{"compound": "Mn3Fe", "space_group": "P63/mmc", "method": "DFT-PBE", "G-modulus [GPa]": 141, "tensile modulus [GPa]": 357}